Calculated properties

The point defect Sc_W in ordered W0.5Mo0.5SSe (Pmn2_1) (1 out of 4) was studied in DFT (PBEsol) (remark: doubtful: it includes the strain energy of another functional's geometry), where its substitutional energy equals 0.2 eV.